Calculated properties

Q: What does r2SCAN give for an In atom (neighbours O at 2.05, 2.12, 2.14, 2.27 and 2.49 Å; nearest metal In at 3.16 Å; 4.11 Å from the defect) at interstitial H (charge 0; as H on metal; nearest metals Zn at 1.7 Å, Zn at 1.8 Å, In at 2.3 Å, In at 2.7 Å and Zn at 3.5 Å) in amorphous In-Zn oxide (In:Zn = 1:2) (remark: a learned potential made the glass; this method's Ga and In couplings were 30 to 70% too small in two measured radicals; the isotropic part lacks core polarization; this form is never the stable one in HSE06)?
A: The isotropic part of the ¹¹⁵In hyperfine tensor is 47.1 MHz, the smallest-magnitude principal value of the ¹¹⁵In hyperfine tensor is 44.5 MHz, the intermediate-magnitude principal value of the ¹¹⁵In hyperfine tensor is 45.0 MHz and the ¹¹⁵In A-tensor principal value (largest by absolute value) is 51.8 MHz.

Task: estimate the LC-ωPBE-D3(BJ)/SMD//B3LYP-D4 result for the aqueous cleavage of the Si-N bond of Si(NH2)2(OH)-NHSiH3 (a cluster model of silicon nitride) by HF with HCl (3 further explicit waters, etchant at 1 mol/L, its parts already together, associative path) (remark: this method missed its lab check).
Answer: reactant-complex free energy at 25 °C, referenced to the free reactants -29.4 kJ mol⁻¹, ΔG‡(TS1) vs. separated reactants (Si–F formation, 25 °C) -15.1 kJ mol⁻¹, G(first intermediate, adduct) − G(separated reactants) at 25 °C -109.5 kJ mol⁻¹, free energy of intermediate 2 (an adduct) with respect to the isolated reactants at 25 °C -93.3 kJ mol⁻¹, G_rel of the 3rd intermediate (adduct, T = 25 °C, zero at isolated reactants) -76.3 kJ mol⁻¹ and Gibbs free energy change at 25 °C from the separated reactants to transition state 4 (in which 2 H transfers occur) -69.5 kJ mol⁻¹

Task: estimate the ωB97M-V/C-PCM//B3LYP-D4 result for hydrolytic Si–O bond scission of Si(OCH2CH3)3-OCH2CH3 by H3O⁺ in aqueous acid (3 further explicit waters, etchant at 1 mol/L, associative path) (remark: this method missed its lab check; probably too high, as the hydronium must stay beside the bond).
Answer: reactant-complex free energy at 25 °C, referenced to the free reactants 22.8 kJ mol⁻¹, G_rel of the Si–O bond-forming, H-transfer transition state TS1 (25 °C, zero at separated reactants) 74.7 kJ mol⁻¹, G_rel of the intermediate (adduct, 25 °C, separated reactants as reference) 61.7 kJ mol⁻¹, Gibbs free energy of TS2 (Si–O bond cleavage with H transfer) relative to the separated reactants at 25 °C 74.7 kJ mol⁻¹ and relative Gibbs energy of the post-reaction complex (25 °C, separated reactants as zero) 27.4 kJ mol⁻¹

Q: What does rev-vdW-DF2//r2SCAN+rVV10 give for the reaction HF(g) → HF(surface, split or whole) on siloxane-bridged α-quartz SiO2(0001) with 4.9 HF/nm² adsorbed on the bare surface (1.44 nm² cell) (remark: not checked against measurements; a rebuilt layer, which a real surface needn't reach)?
A: The mean energy change of the reaction on going from zero to this coverage is -1.34 eV and the mean reaction energy between 3.5 nm⁻² and this coverage is -1.52 eV.

Q: What does HSE06 give for C substituting for O in β-Ga2O3 (No. 12) (on the O site with 4 Ga neighbours at a mean 2.01 Å, net spin 1 μB at charge -1 and 0 μB at charge -2, in a metastable form at charge -1) (remark: such energies were too low in their lab check)?
A: The vertical absorption energy for exciting an electron from the defect at charge -2 to the conduction band is 1.97 eV.

Task: estimate the r2SCAN+rVV10 result for initially bare a-InGaZnO4 after replacement of 6.0 O/nm² with F (2 F per O replaced) (1.16 nm² cell) (remark: from a provisional projection; one patch of a glass that a learned potential made).
Answer: mean F-Zn ICOHP (added F bonded to 1 Ga and 1 Zn) -1.09 eV, mean F-Zn bond order ICOBI (added F bonded to 1 Ga and 1 Zn) 0.13, mean F-Ga ICOHP (added F bonded to 1 Ga and 1 Zn) -5.75 eV and mean F-Ga bond order ICOBI (added F bonded to 1 Ga and 1 Zn) 0.50

Q: What does HSE06 give for a regular Si-Si bond near the SiO2/strained-Si0.75Ge0.25(001) interface (lattice-matched in plane to Si) (1.6 Å into the Si0.75Ge0.25 from interface 1, total charge 0, reaction: among the atoms of Si-Si + H2O, a step that breaks Si-Si and O-H and forms Si-O, Si-H and Si-O) (remark: one path at one site in one model; not checked against measurements)?
A: The energy of the initial state with respect to the neutral site plus free H2O is -0.05 eV and the FS energy referenced to the separated reactants, neutral site and gas-phase H2O is 0.26 eV.

Task: estimate the PBE0-D3(BJ)/SMD//B3LYP-D4 result for the aqueous cleavage of the Si-O bond of Si(OH)3-OCH3 (a cluster model of deposited SiO2) by acid hydrolysis with H3O⁺ (3 further explicit waters, etchant at 1 mol/L, associative path) (remark: this method missed its lab check; probably too high, as the hydronium must stay beside the bond).
Answer: reactant-complex free energy at 25 °C, referenced to the free reactants 19.0 kJ mol⁻¹, G_rel of the Si–O bond-forming, H-transfer transition state TS1 (25 °C, zero at separated reactants) 67.5 kJ mol⁻¹, G_rel of the intermediate (adduct, 25 °C, separated reactants as reference) 60.8 kJ mol⁻¹, Gibbs free energy of TS2 (Si–O bond cleavage with H transfer) relative to the separated reactants at 25 °C 64.1 kJ mol⁻¹ and relative Gibbs energy of the post-reaction complex (25 °C, separated reactants as zero) 19.5 kJ mol⁻¹

Task: estimate the r2SCAN+rVV10//rev-vdW-DF2 result for the (100) surface of CuAl intermetallic (No. 12) (outer planes as cut: Al/Al/Cu/AlCu at depths of 0.0/0.3/0.5/1.5 Å, axes: 12.1 × 4.1 × 6.9 Å) (remark: not checked against measurements).
Answer: work function φ 4.36 eV

Task: estimate the harmonic transition-state theory on rev-vdW-DF2 result for the reaction CH3CCH2* → CH3CCH* + H* on Mo(110) (remark: this method missed its lab check on barriers; no saddle, as the path falls straight to the products).
Answer: base-10 logarithm of the per-site reverse rate constant in s⁻¹ at 300 °C and unit coverages 2.2

Task: estimate the transition-state theory on ωB97M-V//r2SCAN+rVV10 result for the reaction O-H* + APTES → O-Si(OEt)2(C3H8N)* + EtOH (APTES = (3-aminopropyl)triethoxysilane) on amorphous HfO2 with 6.7 OH per nm² (1.19 nm² cell, gas at 10 Pa) (remark: not checked against measurements; one patch of a glass that a learned potential made; with estimated vibrations).
Answer: Arrhenius activation energy of the gaseous product's desorption step, 250 °C 0.63 eV and common logarithm of k_des in s⁻¹ for the volatile product at 250 °C 10.2

Task: estimate the r2SCAN molecular dynamics result for the recoil ejection of SiH from the surface of pristine Si(100) in the p(2×2) buckled-dimer reconstruction after an uptake of 5.1 H atoms nm⁻² (kick along the outward normal to the group SiH as a whole, which has 3 Si-Si bonds to the surface and whose Si lies 1.39 Å below the highest atom, 1.18 nm² cell at 0 K) (remark: this method missed its lab check on differences between elements' cohesive energies).
Answer: E_th for recoil ejection 9.52 eV and E_th(recoil)/E_removal(frozen atoms) 1.37

Q: What does r2SCAN with HSE06 band edges give for a P interstitial defect in rutile O2Sn (No. 136) (in the growth that favours it most, with chemical potentials relative to the elements of -1.71 eV for P) (remark: a lower state may be missing; an unsure finite-size correction; not checked against measurements)?
A: The defect formation energy of the +5 charge state for E_F at the valence band edge is -7.66 eV and the E_form (E_F at midgap) is -0.53 eV.

Q: What does r2SCAN give for an In atom (bonded to 6 O; 3.76 Å from the defect) at an O vacancy (charge +2; the missing O was bonded to 1 In and 2 Ga; nearest metals Ga at 2.3 Å, In at 2.5 Å, Ga at 2.6 Å, In at 3.1 Å and In at 3.6 Å) in amorphous InGaZnO_x (In/Ga/Zn molar ratio 2/1/1) (remark: such values missed their lab check, which had only other elements; a learned potential made the glass)?
A: The ¹¹⁵In C_Q is 280 MHz and the EFG tensor asymmetry is 0.29.

Task: estimate the PBEsol on r2SCAN+rVV10 geometries result for a t-ZrO2 (101) slab in vacuum (P42/nmc, 6 cation layers) (indexed on a 3.6 × 3.6 × 5.2 Å cell, bare, doped with 2 Gd for Zr and 1 O vacancy per 45 Å² cell, dopants in the second cation layer) (remark: not checked against measurements).
Answer: energy to dissolve cubic bixbyite Gd2O3 in the host and precipitate monoclinic ZrO2 -0.630 eV per Gd and change in vacuum-level offset upon doping (face nearer the dopants minus far face) -0.99 eV

Q: What does BEEF-vdW on rescaled rev-vdW-DF2 geometries give for a single Ti-for-Mo substitution 1.7 Å deep in the Si-terminated (10-11) slab of hexagonal MoSi2 (remark: the same calculation in rev-vdW-DF2 missed its lab check on pure metals)?
A: The reaction energy ΔE for host + Ti(s) → Ti-substituted host + Mo(s) is -0.43 eV and the impurity segregation energy, E(this site) − E(same site type 4.6 Å deep) is -0.18 eV.